DFT results

Compound	Space group	Case	Theory	Remark	Result
ReCoB	Pnma, #62	-	r2SCAN meta-GGA	not checked against measurements; the lattice has imaginary phonons at 295 K in one or more functionals	a-axis ρ₀λ figure of merit in the constant-mean-free-path approximation 23.5 ×10⁻¹⁶ Ω m²; ρ₀λ product along b (constant mean free path approximation) 8.40 ×10⁻¹⁶ Ω m²; ρ₀λ product along c (constant mean free path approximation) 16.6 ×10⁻¹⁶ Ω m²; ρλ averaged over directions at constant λ 13.5 ×10⁻¹⁶ Ω m²
Pd3Be	Cmcm	-	LAK	not checked against measurements	a-axis ρ₀λ figure of merit in the constant-mean-free-path approximation 9.79 ×10⁻¹⁶ Ω m²; ρ₀λ product along b (constant mean free path approximation) 12.3 ×10⁻¹⁶ Ω m²; ρ₀λ product along c (constant mean free path approximation) 14.7 ×10⁻¹⁶ Ω m²; ρλ averaged over directions at constant λ 11.9 ×10⁻¹⁶ Ω m²
VP$_{2}$	C2/m, #12	r2SCAN-optimized geometry with lattice parameters b < c < a	GGA-PBEsol	-	resistivity times electron mean free path (same λ for all states, from the directional mean of the conductivity) 85.0 ×10⁻¹⁶ Ω m²